First-principles data

Compound; Case; Theory; Remark; Vertical level above valence band of amorphous ZrO2 (charge -1 to -2) [eV]; Relaxation energy after the vertical transition (charge -1 to -2) [eV]; Vertical level above valence band of amorphous ZrO2 (charge -2 to -1) [eV]; Relaxation energy after the vertical transition (charge -2 to -1) [eV]; Mass-weighted displacement ΔQ between the charge states (-1/-2) [amu^½ Å]
interstitial O atom in the vicinity of the a-ZrO₂/a-Al₂O₃ interface; 0.2 Å inside amorphous Al₂O₃ from interface 2, 1×Al + 1×O + 2×Zr bonding in charge state 0, 2×Al + 1×Zr in charge state -2; HSE06; "one site in one model; a metastable level; the defect moves or rebonds away from this site; not converged with the cell's size; its depth differs with its charge; this method missed its lab check; includes rebonding"; 3.78; 2.18; 0.21; 1.39; 17.0